amorphous InGaZnO4 generated with a cooling rate of 3 K/ps, O atom (bonded to 2 In, 1 Ga and 1 Zn at 1.84 to 2.34 Å), defect-free, quenched sample 4 by HSE06 on r2SCAN geometries (remark: such values missed their lab check; a learned potential made the glass; the sign means little, as η is near 1) -> quadrupole coupling C_Q of ¹⁷O -2.39 MHz